DFT results

In experiments on unstrained Fe3Ge (ε (hexagonal), P63/mmc), the saturation moment per atom is 1.65 μB. PBEsol predicts that D019 Fe3Ge [P63/mmc] (-3.6% biaxial strain in the (0001) plane, other dimensions held) has a net magnetic moment μ of 1.28 μ_B/atom.
PBEsol gives MgMn4Se2Te3 [I-4m2] (spin polarisation off) (remark: doubtful: two programs disagree under PBEsol) a ΔE vs. FM start of 920.2 meV per Mn atom.
rev-vdW-DF2 gives HgCdSTe [R3m] (-2% (0001) biaxial strain) a computed E_gap of 0.00 eV.
r²SCAN gives Sr2ZnPSb [Cmc2_1] (at 4 GPa) an average volume per atom of 26.5 Å³ per atom.